DFT results

Compound, Space group, Theory, Volume per atom [Å³ per atom]
KInTe, Cmcm, HSEsol, 35.5
ZrCo4Ge2, P42/mnm, r2SCAN meta-GGA, 13.4